Formula & Space group & Case & Theory & Cleaving energy [J m-2] \\
\hline
Ta$_2$NiSe$_5$ & Cmcm & 2D sheet, number of layers: 1 & PBE+D3(BJ) & 0.49 \\